Calculated properties

We ran r2SCAN on oxygen interstitial close to the amorphous Hf0.5Zr0.5O2/amorphous SiO2 interface (5.8 Å into the amorphous Hf0.5Zr0.5O2 from interface 2, bonded to 2 O at charge +2, bonded to 1 Hf + 2 Zr at charge -2) (remark: one site in one model; shallow levels aren't counted; the defect moves or rebonds away from this site; its depth differs with its charge) and found that its stable charge with the Fermi level at the VBM of amorphous Hf0.5Zr0.5O2 is 2 e and its stable charge with the Fermi level at the CBM of amorphous Hf0.5Zr0.5O2 is -2 e.